First-principles data

Within rVV10, Sb₂N₂TeSe (P1̄) (remark: doubtful: the cell and its end members may not have kept one structure) is found to have a ΔH_mix relative to SbNTe (P21/c) and SbNSe (P21/c) of 1.625 meV atom⁻¹.